Formula; Space group; Case; Method; Remark; Result
tetragonal CaLa2Se4; No. 122; (100) facet; r2SCAN+rVV10; may be polar; surface energy 1.07 J/m2
monoclinic ordered AgTe0.5S1.5; No. 9; -; DD-r2SCANH with spin-orbit coupling; -; calculated band gap 2.31 eV
cubic Bi4Ge3O12 (bismuth germanate); No. 220; -; r2SCAN meta-GGA; -; net magnetic moment 0.00 μB/atom
tetragonal Ba3O2; No. 109; -; r2SCAN meta-GGA; -; net magnetic moment 0.00 μB/atom
tetragonal BaCu4S4; No. 87; (211) facet; r2SCAN meta-GGA; -; surface energy 0.41 J/m2
trigonal HfMo2O8 (hafnium molybdate); No. 163; -; r2SCAN+U; -; volume 16.1 Å³/atom
luzonite-type In3GaAs4; P-43m; interstitial Ni; the study of a defect (r2SCAN+rVV10, against HSE06's band edges); -; "defect's formation energy in mid-gap, under the growth that favours it 1.63 eV; interstitial's formation energy in mid-gap, from its element 1.32 eV"
Nd2CuSn6; Cmmm; (010) surface; r2SCAN meta-GGA; -; surface energy 0.83 J/m2
monoclinic BaAl2Ti2O8; No. 15; -; r2SCAN meta-GGA; -; formation energy -3.32 eV/atom
monoclinic ZnBeGe2N4; No. 7; -; HSE06 hybrid DFT; -; "calculated least direct gap 3.97 eV; calculated band gap with spin-orbit coupling 3.97 eV"
Li2CuCo2O6; C2/m; neutral O vacancy, O-rich; r2SCAN meta-GGA; -; formation energy 2.27 eV
orthorhombic MoCoAs; No. 62; -; r2SCAN meta-GGA; -; "largest atomic moment 0.72 μB; magnetisation 0.02 T; size of the spin polarisation at Fermi level 37 %"
NbCo4Ga3; Im-3m; -; r2SCAN meta-GGA; -; "largest atomic moment 1.10 μB; magnetisation 0.00 T; size of the spin polarisation at Fermi level 0.00 %; lead of parallel spins over the best other order -13 meV per magnetic atom"
rhombohedral ordered CdSe0.2S0.8; No. 160; Ge substitutional on S (GeS); r2SCAN+rVV10, against HSE06's band edges; -; "defect's donor level, below the conduction-band bottom 1.00 eV; defect's acceptor level, above the valence-band top 1.26 eV; defect's deepest level, from the nearer band edge 0.72 eV"
beta1-NiZn; No. 123; (100) facet, non-spin-polarized; r2SCAN meta-GGA; -; surface energy 2.03 J/m2
Sc2FeGa8; P4/mmm; -; r2SCAN meta-GGA; -; "largest atomic moment 1.87 μB; magnetisation 0.00 T; size of the spin polarisation at Fermi level 0.00 %; lead of parallel spins over the best other order -142 meV per magnetic atom"